Computed values

ordered Ga0.2Al0.8 [I4/mmm]
functional: G0W0 from r2SCAN
excited-electron lifetime at 2 eV from one-shot GW: 14.7 fs
single-shot GW inelastic MFP of excited electrons at 2 eV: 22.9 nm
single-shot GW inelastic MFP of excited electrons at 5 eV: 4.7 nm
G0W0 hole lifetime at 2 eV: 12.0 fs
hole λ_inel (2 eV, G₀W₀): 17.1 nm

SnAg2Cu2 [R-3m], start: r²SCAN
functional: G0W0 from r2SCAN
excited-electron lifetime at 2 eV from one-shot GW: 22.8 fs
single-shot GW inelastic MFP of excited electrons at 2 eV: 20.9 nm
G0W0 hole lifetime at 2 eV: 23.9 fs
hole λ_inel (2 eV, G₀W₀): 10.3 nm
single-shot GW inelastic MFP of excited electrons at 5 eV: 4.2 nm